Computed values

Formula & Space group & Method & Crystal density [g/cm³] & Decomposition energy (negative if stable) [meV/atom] & E$_{coh}$ [eV per atom] \\
\hline
Ba4 Ca8 F3 H21 & P321 & r2SCAN & 3.03 & 56 & 3.18 \\
Ca1 Mg1 S4 Sn1 & Pmc2$_1$ & r2SCAN+rVV10 & 3.61 & 28 & 4.20 \\
MgCdP2S6 & C2 & r2SCAN+rVV10 & 3.05 & 0 & 3.59 \\
Co1 Li5 N3 & C222$_1$ & r2SCAN & 2.80 & 8 & 3.40 \\